Calculated properties

| Crystal | Space group | System | Functional | Remark | Result |
|---|---|---|---|---|---|
| CuAu-I ordered In0.5Ga0.5As | - | Li(i) diffusion, an ordered alloy, path: the lowest for long-range travel within one plane, charge +1 | r2SCAN | a rival form or path lies close; not checked against measurements | activation energy for migration under hydrostatic strain, volume change -1.5% 0.535 eV; activation energy for migration under hydrostatic strain, volume change +1.5% 0.509 eV; Em at -2% biaxial (001) in-plane strain 0.541 eV; Em at +2% biaxial (001) in-plane strain 0.498 eV; minimum hopping barrier among orientations at ε = -1%, uniaxial stress σ ∥ [100] (indices of the tetragonal cell) 0.525 eV; minimum hopping barrier among orientations at ε = +1%, uniaxial stress σ ∥ [100] (indices of the tetragonal cell) 0.515 eV |
| hydroxylated α-Al2O3(0001) slab carrying 15.3 bridging OH groups per square nanometer of surface | - | F atom (bonded to Al; accepting 2 H bonds from O) of intact adsorbed AlMe2F, coverage 0.73 per nm² | HSE06 ΔSCF on r2SCAN+rVV10 geometries | not checked against measurements | core-level F 1s binding-energy shift (relative to F bonded to Al in gaseous AlMe2F) -2.02 eV |
| carbon-doped oxide (SiCOH) with one CH3 per Si (amorphous Si22C22O33H66 model) | - | reaction Si-O + HCl → Si-Cl + H-O of one molecule with one Si-O bond, at one 1.61 Å bond picked as typical, with the attacked Si bonded to 3 O and 1 C, and the leaving O to 2 Si at an angle of 149° to the bond | rev-vdW-DF2 on r2SCAN+rVV10 geometries | barely checked against measurements; the glass is a bond-switching model; probably about 0.2 eV too low, to judge by coupled cluster on molecules | transition-state energy relative to the gas-phase molecule and pristine glass 1.22 eV; reaction barrier measured from the molecule's most stable state beside the bond 1.72 eV |
| gaseous SnMe2(NMe2) | - | name: (dimethylamido)dimethyltin | PBE0-D3(BJ)//ωB97X-D3(BJ) | not checked against measurements | vertical ionization potential 6.69 eV; adiabatic ionization potential 6.01 eV; VEA 0.96 eV; adiabatic electron affinity Eea 1.58 eV; anion vertical detachment energy 2.24 eV |
| TiN (100), bare | - | reaction [C4H9S]* + Mo(C6H6)2 → [C4H9S]Mo(C6H6)* + C6H6 at a full inhibitor layer of butanethiol (bound by BuSH → C4H9S* + ½ H2; 5.6 per nm²), 1.78 nm² cell, gas at 10 Pa | transition-state theory on rev-vdW-DF2//r2SCAN+rVV10 | not checked against measurements; from a constrained structure, not a true saddle; its electronic state is in doubt; the reference layer relaxed to a lower form; with estimated vibrations | Arrhenius activation energy for reaction from the adsorbed state (250 °C) 5.93 eV; common logarithm of the forward reaction rate coefficient (per second, from the adsorbed state) at 250 °C -44.4 |
| the gas-phase reaction Ru(iPr-fmd)3 → Ru(iPr-fmd)2 + iPr-fmd | - | iPr-fmd: N,N'-diisopropylformamidinato | ωB97M-V//PBE0-D3(BJ) | not checked against measurements | bond dissociation enthalpy (BDE) at 298 K 279.2 kJ mol⁻¹; ΔrG (298 K, 1 bar) 206 kJ mol⁻¹; ΔrG (500 K, 1 bar) 156 kJ mol⁻¹; ΔrG (700 K, 1 bar) 107 kJ mol⁻¹ |
| NiAs-type ScTe | P63/mmc | r2SCAN structure | HSE06 + Boltzmann transport with a constant relaxation time | the same calculation in r2SCAN missed its lab check on Hall coefficients for a constant mean free path; without dispersion, so weakly bound layers or chains may lie too far apart; so anisotropic that a polycrystal's value can lie far from the mean | weak-field ordinary Hall coefficient at 295 K with the magnetic field along the a axis -1.30 ×10⁻¹⁰ m³/C; ordinary part of the weak-field Hall coefficient at 295 K for H//c (RH < 0 if electron-like) 8.25 ×10⁻¹⁰ m³/C; ordinary RH at 295 K (low-field limit, directional average, negative if electron-like) 1.88 ×10⁻¹⁰ m³/C |
| indium(III) phosphide | - | missing phosphorus atom, charge +3, atom: In with 3 P at 2.49 Å, 3.1 Å from the defect | r2SCAN ΔSCF | such values missed their lab check, which had only other elements; one k-point can split like atoms by about 0.3 eV | In 3d BE shift vs. pristine crystal 1.26 eV; In 3d BE shift due to initial-state effects, relative to the perfect lattice 1.29 eV; screening contribution to the In 3d binding-energy shift with respect to the pristine crystal -0.03 eV |
| B4 ZnO with 4.17 uncompensated O vacancies per 100 O sites | - | stress-free, Zn48O46 cell | r2SCAN+rVV10 | - | crystallographic density 5.845 g/cm^3; effective frequency of polar phonons polarized perpendicular to c 394 cm-1; effective polar phonon frequency along the c axis 379 cm-1 |
| the gas-phase reaction Zr(vinyl)(OMe)3 → Zr(OMe)3 + vinyl | - | - | PBE0-D3(BJ) | not checked against measurements | bond dissociation enthalpy (BDE) at 298 K 321.5 kJ mol⁻¹; reaction entropy change at 298 K, 1 bar 178 J/(mol K) |
| bare NiAl(110) | - | Si atom (bonded to 2 Cl, and to 2 Ni of the surface) of intact adsorbed SiH2Cl2, coverage 1.08 per nm² | r2SCAN+rVV10 | partly dissociated, with a bond stretched by over 18% | interatomic distance between bonded Si and Cl atoms 2.08 Å; Si(adsorbate)-Ni(surface) bond distance 2.25 Å; z − z(top heavy atom of the adsorbate-free surface) 1.8 Å |
| single Ti adatom on the W(110) surface | - | - | RPBE | the same calculation in r2SCAN+rVV10 missed its lab check on barriers | hopping diffusion barrier E_hop along the lowest-barrier direction 0.472 eV |
| Si DB with three C nearest neighbours near the interface of SiO2/4H-SiC, polar faces | - | 0.8 Å into the 4H-SiC from interface 1, the Si face, (0001), of 4H-SiC against SiO2, total charge -1, reaction: Si-H + H in a bond of the channel → bare Si + H2 | r2SCAN | one path at one site in one model; the bonds that change differ from those named; an end point may not be fully relaxed; more than one step, with one saddle converged; the same calculation in HSE06 missed its lab check | energy of the transition state relative to the neutral dangling bond alone, H2 in the gas and an electron at the conduction edge of 4H-SiC 1.08 eV |
| clean CoSi2(111) with the surface stacking sequence Si/Co/Si | - | surface Si atom (bonded to 3 Co and 3 Si, and to O of the adsorbate; 0.1 Å below the adsorbate-free surface's top heavy atom) beside intact adsorbed EtCOOH, coverage 0.91 per nm² | r2SCAN ΔSCF on r2SCAN+rVV10 geometries | its lab check passed, but had no case like this; at best metastable, as a reacted form is lower | Si 2p3/2 binding energy (referenced to the Fermi level, calibrated to one measured line) 99.73 eV; silicon 2p3/2 core-electron binding energy shift (ΔCEBE) from the same level in the substrate 0.34 eV; initial-state component of the Si 2p3/2 binding energy shift with respect to the substrate line 0.33 eV; Si 2p3/2 final-state shift vs. the substrate line 0.01 eV |
| fcc Rh(111) / 1 atomic plane of bcc Ta(110) / fcc Rh(111) junction | - | listed from the bottom up, matched at 11:9:11 surface cells, strained by up to 0.4%, each crystal's close-packed rows turned from the last one's by 5° then 5°, the two leads twinned | PBEsol | the same calculation in r2SCAN missed its lab check; an idealized interface | adhesion energy per unit area between the Ta and the upper Rh 6.09 J/m^2 |
| the aqueous equilibrium [Zn(H2PO4)(H2O)5]⁺ ⇌ [Zn(HPO4)(H2O)5] + H⁺ | - | ligand, in any protonation state: phosphate | DLPNO-CCSD(T)/CBS//B3LYP-D4 plus ωB97M-V/SMD solvation with no outer waters and a literature proton hydration energy | the same calculation in ωB97M-V/SMD missed its lab check; the method's mean absolute error on like measurements is 4.4 log units | −log Ka at 25 °C 5.5 |